{"formula": "LiLu(NO3)4", "sg": "P1", "case": "(110) facet", "xc": "r²SCAN", "E_surf [J/m2]": 0.07}
{"formula": "Mo4Ir5Ge", "sg": "P21/c", "xc": "r²SCAN", "V/N [Å³/atom]": 14.9}
{"formula": "Ti24CrAl7", "sg": "P-6m2", "case": "double counting: fixed, bands: pbesol, kelvin: 600", "xc": "PBEsol+DMFT at 600 K with a fixed double counting", "smaller of the magnetic-ion shares of the valence and conduction band edge states in DMFT, taken as 0 when no gap exists or a wide band sets it [%]": 0.00}
{"formula": "antiperovskite MgCo3C", "case": "(111) facet", "xc": "GGA-PBEsol", "E_surf [J/m2]": 2.55}